Computed values

Crystal & Space group & Case & Theory & Result \\
\hline
HfTa3C2As2 & P3m1 & - & r2SCAN+SOC & DOS within ~0.2 eV of EF 0.246 states/eV per atom \\
hexagonal LaPd2Al3 & No. 191 & neutral V_{Al} center, 36-atom supercell, referenced to the pure elements & MACE-MPA-0 (machine-learned potential) & energy of formation 1.73 eV \\